Computed values

* Cr3GaTiSe8 (space group R3m, rhombohedral), neutral point defect Se_i, 26-atom cell, from the pure elements: vdW-DF2 (remark: doubtful: it includes the strain energy of another functional's geometry) defect formation energy 3.2 eV
* CoNi6Cu (space group P4/mmm, tetragonal), neutral point defect Cu_Ni (next to 4 Co and 8 Ni), 32-atom cell, from the pure elements: rev-vdW-DF2 (remark: doubtful: it includes the strain energy of another functional's geometry) defect formation energy 0.3 eV
* ordered GaP0.625As0.375 (space group P1, triclinic), neutral point defect Va_Ga (site 1 of 8), 32-atom cell, from the pure elements: GGA-PBEsol defect formation energy 4.1 eV
* ordered In0.75Ga0.25N (space group P-4m2, tetragonal), neutral point defect N_i, 32-atom cell, from the pure elements: PET-OMat-S (machine-learned potential) defect formation energy 3.3 eV
* Co4B6O13 (space group I-43m, cubic), neutral point defect Cu_i, 46-atom cell, from the pure elements: r²SCAN (remark: not the ground state) defect formation energy 2.5 eV
* Zr3TaN4 (space group R-3m, rhombohedral), neutral point defect Zr_Ta, 32-atom cell, from the pure elements: r²SCAN+SOC (remark: doubtful: it includes the strain energy of another functional's geometry) defect formation energy -1.8 eV
* La2Ag3InAl4 (space group P-4m2, tetragonal), neutral point defect Va_Ag (5-fold site), 30-atom cell, from the pure elements: PET-OMAD-S (machine-learned potential) defect formation energy 0.6 eV
* Nb4VC2N3 (space group P3m1, trigonal), neutral point defect Va_C (next to 3 Nb and 3 V), 40-atom cell, from the pure elements: r²SCAN+D3(BJ) defect formation energy 1.7 eV
* V5W11 (space group P4/mmm, tetragonal), neutral point defect Va_W (site 3 of 4), 32-atom cell, W-rich: r²SCAN defect formation energy 4.5 eV
* ScHf2Co4Si4 (space group C2/m), neutral Hf vacancy, 33-atom cell, from the pure elements: GGA-PBEsol (remark: doubtful: it relaxed to a cell whose proportions differ from the given one's by over 8%) defect formation energy 4.6 eV
* Hf4CuGaC2 (space group P-6m2, hexagonal), neutral point defect Ga_Hf (site 2 of 2), 32-atom cell, from the pure elements: r²SCAN+SOC defect formation energy 2.1 eV
* MgLaCu2Ga2 (space group C2/m), neutral La-on-Cu antisite, 24-atom cell, from the pure elements: PET-MAD-S 1.6 (machine-learned potential) defect formation energy 1.4 eV